Relaxed structures from a DFT study of these cases:
- tricarbonyl(2,3-dimethylbutadiene)ruthenium adsorbed on hydroxylated hexagonal La2O3(0001), with 10.0 OH per nm²
- the reaction Ru(dmbd)(CO)3 → RuC9H10O3* (in which the surface's O-H bond parts; Ru(dmbd)(CO)3 = tricarbonyl(2,3-dimethylbutadiene)ruthenium) on hydroxylated hexagonal La2O3(0001), with 10.0 OH per nm²
- the reaction Ru(dmbd)(CO)3 → Ru(dmbd)(CO)2* + CO (Ru(dmbd)(CO)3 = tricarbonyl(2,3-dimethylbutadiene)ruthenium) on hydroxylated hexagonal La2O3(0001), with 10.0 OH per nm²
- the reaction O-H* + Ru(dmbd)(CO)3 → O-Ru(CO)3(dmbd·H)* (Ru(dmbd)(CO)3 = tricarbonyl(2,3-dimethylbutadiene)ruthenium) on hydroxylated hexagonal La2O3(0001), with 10.0 OH per nm²

They can include metastable forms and reference structures, such as a clean host or a free molecule. Learned potentials proposed many of the starting structures, and made any amorphous part.

A slab (C8H22La36O62Ru), relaxed in r2SCAN+rVV10 with the first 45 atoms held:
129
Lattice="11.7859 0 0 -5.893 10.2069 0 0 0 35" pbc="T T F"
O 1.963 1.134 6
O 5.892 1.134 6
O 9.82 1.134 6
O -0.001 4.536 6
O 3.927 4.536 6
O 7.856 4.536 6
O -1.966 7.938 6
O 1.963 7.938 6
O 5.892 7.938 6
La -0.001 2.267 6.603
La 3.928 2.267 6.603
La 7.856 2.267 6.603
La -1.965 5.67 6.603
La 1.963 5.67 6.603
La 5.892 5.67 6.603
La -3.93 9.072 6.603
La -0.001 9.072 6.603
La 3.928 9.072 6.603
O 3.926 0 8.106
O 7.855 0 8.106
O 11.784 0 8.106
O 1.962 3.402 8.106
O 5.891 3.402 8.106
O 9.82 3.402 8.106
O -0.002 6.805 8.106
O 3.926 6.805 8.106
O 7.855 6.805 8.106
La 1.96 1.131 9.585
La 5.888 1.131 9.585
La 9.817 1.131 9.585
La -0.005 4.533 9.585
La 3.924 4.533 9.585
La 7.853 4.533 9.585
La -1.969 7.936 9.585
La 1.96 7.936 9.585
La 5.888 7.936 9.585
O -0.004 2.265 10.241
O 3.924 2.265 10.241
O 7.853 2.265 10.241
O -1.968 5.668 10.241
O 1.96 5.668 10.241
O 5.889 5.668 10.241
O -3.933 9.07 10.241
O -0.004 9.07 10.241
O 3.924 9.07 10.241
O 5.871 1.056 12.006
O 1.884 1.159 12.026
O 9.894 1.182 12.038
O 5.886 7.94 11.962
O 3.963 4.567 12.118
O 7.784 4.57 12.096
O -1.895 7.868 12.116
O 1.945 7.915 12.137
O -0.002 4.546 12.227
La 3.89 2.211 12.671
La 7.852 2.207 12.702
La -2.048 5.622 12.746
La 5.88 5.782 12.718
La -3.946 9.066 12.71
La 0.004 9.087 12.669
La 3.99 9.122 12.748
La -0.006 2.249 12.815
La 2.026 5.647 12.753
O 5.799 2.772 14.231
O -5.679 9.94 14.2
O 2.418 3.145 14.303
O 9.208 3.233 14.338
O -3.994 7.125 14.298
O 4.063 7.265 14.278
O 3.626 0.08 14.376
O 8.14 0.274 14.394
H 5.89 3.652 14.677
O 0.048 8.709 15.008
O -1.579 5.847 15.129
O 1.743 5.797 15.14
O 5.854 5.205 15.209
O -0.106 2.391 15.525
La 1.841 1.155 15.618
La 5.912 7.758 15.733
La 5.838 0.792 15.815
La 3.695 4.548 15.787
La 8.085 4.751 15.772
La 9.565 1.456 15.949
La -2.01 8.014 15.864
La 2.125 8.019 15.88
La 0.026 4.66 16.277
O 4.311 9.382 16.598
O 3.924 2.231 16.714
O 7.292 2.579 16.716
O -4.135 9.331 16.858
O 3.937 6.595 17.204
O 7.929 6.657 17.294
O 0.219 6.937 17.343
O 1.723 10.009 17.337
O -2.053 3.795 17.368
H 4.044 9.367 17.525
O -1.115 9.577 17.543
H 3.802 2.308 17.667
H 7.448 2.422 17.654
H -4.055 8.9 17.713
O 2.109 4.256 17.778
H -0.051 7.644 17.943
H 1.089 9.862 18.05
H 2.212 5.156 18.116
H 8.028 6.493 18.235
H 4.039 6.678 18.155
H -1.714 9.977 18.179
H -2.055 3.703 18.324
O 10.832 1.27 18.584
C -0.035 1.972 18.743
H -0.309 5.502 19.25
Ru 1.3 3.053 19.436
H 1.688 6.647 19.469
C 2.581 1.696 19.556
O 3.269 0.798 19.813
C -0.046 4.735 19.974
H 3.085 5.975 20.353
C 2.012 6.168 20.397
H -0.886 4.315 20.517
C 1.206 4.929 20.655
H 1.843 6.891 21.202
C 0.828 2.688 21.48
C 1.681 3.863 21.457
H -0.234 2.81 21.673
H 3.738 4.508 21.716
H 1.244 1.813 21.97
C 2.978 3.903 22.208
H 3.373 2.895 22.338
H 2.817 4.321 23.207

A slab (C9H22La36O63Ru), relaxed in r2SCAN+rVV10 with the first 45 atoms held:
131
Lattice="11.7859 0 0 -5.893 10.2069 0 0 0 35" pbc="T T F"
O 1.963 1.134 6
O 5.891 1.134 6
O 9.82 1.134 6
O -0.001 4.536 6
O 3.927 4.536 6
O 7.856 4.536 6
O -1.966 7.938 6
O 1.963 7.938 6
O 5.891 7.938 6
La -0.001 2.267 6.603
La 3.928 2.267 6.603
La 7.856 2.267 6.603
La -1.965 5.67 6.603
La 1.963 5.67 6.603
La 5.892 5.67 6.603
La -3.93 9.072 6.603
La -0.001 9.072 6.603
La 3.928 9.072 6.603
O 3.926 0 8.106
O 7.855 0 8.106
O 11.784 0 8.106
O 1.962 3.402 8.106
O 5.891 3.402 8.106
O 9.82 3.402 8.106
O -0.002 6.805 8.106
O 3.926 6.805 8.106
O 7.855 6.805 8.106
La 1.96 1.131 9.585
La 5.888 1.131 9.585
La 9.817 1.131 9.585
La -0.005 4.533 9.585
La 3.924 4.533 9.585
La 7.853 4.533 9.585
La -1.969 7.936 9.585
La 1.96 7.936 9.585
La 5.888 7.936 9.585
O -0.004 2.265 10.241
O 3.924 2.265 10.241
O 7.853 2.265 10.241
O -1.968 5.668 10.241
O 1.96 5.668 10.241
O 5.889 5.668 10.241
O -3.933 9.07 10.241
O -0.004 9.07 10.241
O 3.924 9.07 10.241
O 5.875 1.045 12.019
O 1.898 1.163 12.036
O 9.887 1.183 12.032
O 5.884 7.931 11.961
O 3.972 4.569 12.102
O 7.773 4.574 12.081
O -1.903 7.881 12.121
O 1.939 7.903 12.138
O 0 4.558 12.273
La 3.902 2.218 12.679
La 7.855 2.22 12.684
La -2.066 5.633 12.74
La 5.885 5.782 12.729
La -3.96 9.077 12.739
La 0.005 9.073 12.673
La 3.994 9.124 12.743
La -0.006 2.233 12.806
La 2.041 5.638 12.755
O 5.849 2.78 14.213
O 6.059 9.891 14.2
O 2.47 3.188 14.327
O 9.191 3.268 14.334
O -4.039 7.129 14.291
O 4.026 7.349 14.349
O 3.642 0.119 14.425
O 8.137 0.259 14.375
H 5.852 3.661 14.672
O 0.052 8.683 15.045
O 1.745 5.815 15.146
O -1.663 5.889 15.102
O 5.803 5.196 15.22
O -0.124 2.341 15.346
La 1.89 1.274 15.7
La 5.916 7.808 15.748
La 5.885 0.802 15.754
La 8.044 4.736 15.777
La 9.58 1.419 15.897
La 3.659 4.556 15.906
La -2.026 8.011 15.911
La 2.14 8.003 15.88
La -0.021 4.608 16.105
O 4.083 2.188 16.704
O 7.327 2.57 16.722
O -4.033 9.343 16.811
O 4.527 9.517 16.813
O 3.895 6.657 17.232
O 1.807 10.034 17.247
O 7.905 6.629 17.28
O 0.021 6.925 17.302
O -1.939 3.649 17.359
O 1.823 3.662 17.395
H 4.012 2.095 17.66
H 7.458 2.406 17.662
H -4.044 9.036 17.722
H 4.081 9.362 17.652
O -1.021 9.643 17.707
H -0.264 9.035 17.764
H 7.505 0.029 18.174
H 7.969 6.55 18.236
H 3.896 6.67 18.194
H 1.865 3.362 18.306
H 9.637 3.678 18.297
H 0.013 6.832 18.259
H 5.498 1.893 18.794
O 1.788 1.255 19.299
C 2.745 0.625 19.414
H 0.72 8.357 19.423
H 7.615 3.158 19.554
C 5.525 1.474 19.812
Ru -1.528 9.856 19.792
C -2.203 8.046 19.903
H 3.159 8.911 19.956
O -2.515 6.961 20.118
C 6.954 1.202 20.176
C 0.43 9.045 20.234
H 8.901 2.183 20.298
C 7.835 2.411 20.327
C 1.452 10.137 20.354
H 5.112 2.26 20.458
H 9.48 0.279 20.641
C 2.848 9.685 20.667
H 0.441 8.428 21.142
H 7.63 2.913 21.279
C -1.68 10.126 21.62
H 2.891 9.221 21.658
O 4.181 0.103 22.751

A slab (H12La36O60), relaxed in r2SCAN+rVV10 with the first 45 atoms held:
108
Lattice="11.7859 0 0 -5.893 10.2069 0 0 0 35" pbc="T T F"
O 1.963 1.134 6
O 5.892 1.134 6
O 9.82 1.134 6
O -0.001 4.536 6
O 3.927 4.536 6
O 7.856 4.536 6
O -1.966 7.938 6
O 1.963 7.938 6
O 5.892 7.938 6
La -0.001 2.267 6.603
La 3.928 2.267 6.603
La 7.856 2.267 6.603
La -1.965 5.67 6.603
La 1.963 5.67 6.603
La 5.892 5.67 6.603
La -3.93 9.072 6.603
La -0.001 9.072 6.603
La 3.928 9.072 6.603
O 3.926 0 8.106
O 7.855 0 8.106
O 11.784 0 8.106
O 1.962 3.402 8.106
O 5.891 3.402 8.106
O 9.82 3.402 8.106
O -0.002 6.805 8.106
O 3.926 6.805 8.106
O 7.855 6.805 8.106
La 1.96 1.131 9.585
La 5.888 1.131 9.585
La 9.817 1.131 9.585
La -0.005 4.533 9.585
La 3.924 4.533 9.585
La 7.853 4.533 9.585
La -1.969 7.936 9.585
La 1.96 7.936 9.585
La 5.888 7.936 9.585
O -0.004 2.265 10.241
O 3.924 2.265 10.241
O 7.853 2.265 10.241
O -1.968 5.668 10.241
O 1.96 5.668 10.241
O 5.889 5.668 10.241
O -3.933 9.07 10.241
O -0.004 9.07 10.241
O 3.924 9.07 10.241
O 5.895 1.042 12.03
O 1.884 1.187 12.038
O 9.885 1.157 12.04
O 5.89 7.922 11.966
O 3.989 4.582 12.081
O 7.794 4.578 12.073
O -1.924 7.887 12.142
O 1.928 7.884 12.131
O -0.017 4.572 12.253
La 3.914 2.223 12.665
La 7.873 2.231 12.653
La 2.039 5.628 12.74
La 5.895 5.771 12.728
La 0.001 9.061 12.672
La -0.017 2.26 12.791
La -2.073 5.629 12.804
La -3.976 9.107 12.751
La 3.979 9.085 12.752
O 5.897 2.868 14.147
O 5.889 9.863 14.24
O 2.564 3.251 14.319
O 9.268 3.25 14.269
O 4.029 7.188 14.348
O -4.026 7.301 14.329
O 8.144 0.12 14.377
O 3.629 0.242 14.386
H 5.89 3.739 14.634
O -0.007 8.695 15.04
O 1.656 5.848 15.121
O -1.757 5.805 15.209
O 0.029 2.396 15.303
O 5.921 5.196 15.263
La 5.965 0.889 15.653
La 9.753 1.343 15.737
La 2.045 1.385 15.747
La 5.931 7.806 15.741
La 3.698 4.688 15.809
La 8.056 4.444 15.948
La 2.062 7.985 15.881
La -2.045 7.985 15.954
La -0.026 4.624 16.202
O 7.673 2.114 16.636
O 4.29 2.386 16.676
O 4.181 9.379 16.82
O -4.127 9.421 16.881
O 3.823 6.608 17.302
O 7.884 6.581 17.271
O 0.062 6.903 17.303
O -1.811 3.528 17.421
O 1.906 3.579 17.37
H 4.245 2.391 17.637
O -1.113 9.753 17.552
H 4.008 9.113 17.727
H 7.569 0.487 17.773
H -4.109 9.089 17.783
O 1.414 9.747 17.806
H 0.407 9.723 17.951
H 4.181 0.008 18.142
H 9.466 3.153 18.146
H 7.876 6.545 18.232
H 0.013 7.236 18.203
H 2.015 3.564 18.324
H 3.739 6.604 18.259

A slab (C9H22La36O63Ru), relaxed in r2SCAN+rVV10 with the first 45 atoms held:
131
Lattice="11.7859 0 0 -5.893 10.2069 0 0 0 35" pbc="T T F"
O 1.963 1.134 6
O 5.892 1.134 6
O 9.82 1.134 6
O -0.001 4.536 6
O 3.927 4.536 6
O 7.856 4.536 6
O -1.966 7.938 6
O 1.963 7.938 6
O 5.892 7.938 6
La -0.001 2.267 6.603
La 3.928 2.267 6.603
La 7.856 2.267 6.603
La -1.965 5.67 6.603
La 1.963 5.67 6.603
La 5.892 5.67 6.603
La -3.93 9.072 6.603
La -0.001 9.072 6.603
La 3.928 9.072 6.603
O 3.926 0 8.106
O 7.855 0 8.106
O 11.784 0 8.106
O 1.962 3.402 8.106
O 5.891 3.402 8.106
O 9.82 3.402 8.106
O -0.002 6.805 8.106
O 3.926 6.805 8.106
O 7.855 6.805 8.106
La 1.96 1.131 9.585
La 5.888 1.131 9.585
La 9.817 1.131 9.585
La -0.005 4.533 9.585
La 3.924 4.533 9.585
La 7.853 4.533 9.585
La -1.969 7.936 9.585
La 1.96 7.936 9.585
La 5.888 7.936 9.585
O -0.004 2.265 10.241
O 3.924 2.265 10.241
O 7.853 2.265 10.241
O -1.968 5.668 10.241
O 1.96 5.668 10.241
O 5.889 5.668 10.241
O -3.933 9.07 10.241
O -0.004 9.07 10.241
O 3.924 9.07 10.241
O 5.881 1.034 12.031
O 1.903 1.169 12.049
O 5.875 7.958 11.956
O 9.879 1.194 12.054
O 3.967 4.571 12.085
O 7.777 4.567 12.079
O -1.917 7.873 12.123
O 1.937 7.895 12.133
O 0.021 4.557 12.303
La 3.915 2.226 12.682
La 7.847 2.225 12.699
La 5.887 5.796 12.699
La -0.004 9.047 12.656
La -3.965 9.083 12.737
La 3.979 9.129 12.743
La 0.001 2.23 12.811
La -2.063 5.619 12.758
La 2.07 5.639 12.811
O 5.858 2.77 14.246
O 6.023 9.886 14.202
O -4.039 7.15 14.278
O 3.982 7.401 14.342
O 3.699 0.133 14.419
O 2.604 3.155 14.411
O 9.126 3.253 14.382
O 8.077 0.333 14.503
H 5.835 3.702 14.597
O 0.071 8.627 15.016
O 5.778 5.23 15.075
O -1.668 5.836 15.104
O 1.83 5.735 15.222
O -0.088 2.369 15.327
La 5.853 0.741 15.648
La 1.952 1.305 15.748
La 5.878 7.855 15.707
La 7.967 4.735 15.807
La 9.648 1.486 15.915
La -2.034 7.968 15.878
La 3.798 4.476 16.049
La 2.132 7.909 15.952
La 0 4.628 16.196
O 4.14 9.396 16.719
O 4.162 2.114 16.794
O -4.211 9.415 16.87
O 7.369 2.265 16.982
O -3.86 6.74 17.205
O -2.011 3.712 17.308
O 3.977 6.594 17.26
O 0.043 6.828 17.29
O 1.805 3.458 17.411
O -1.174 9.557 17.537
H 4.291 2.115 17.75
O 6.301 4.026 17.745
H -4.082 8.91 17.679
H 4.144 9.384 17.683
O 1.276 9.536 17.766
H 0.24 9.453 17.867
C 6.896 2.946 18.027
H 7.862 6.472 18.126
H 9.47 3.568 18.212
H 4.077 6.656 18.214
H -0.016 7.186 18.179
H -1.672 9.968 18.247
H 1.94 3.275 18.344
H 7.428 0.037 18.376
O 9.768 1.047 18.943
C 8.799 1.521 19.407
H 6.708 5.794 19.45
H 8.423 5.699 19.939
Ru 7.219 2.3 19.995
C 5.94 0.927 20.142
H 5.092 4.252 20.085
C 7.389 5.63 20.286
O 5.128 0.138 20.384
C 5.751 3.753 20.788
C 7.068 4.307 20.91
H -1.95 4.485 20.909
H 7.232 6.435 21.013
H 5.254 3.32 21.649
C 8.023 3.543 21.652
C 9.455 3.971 21.792
H -1.696 3.106 21.985
C 7.571 2.32 22.223
H -2.227 4.651 22.644
H 8.321 1.669 22.656
H 6.597 2.257 22.69
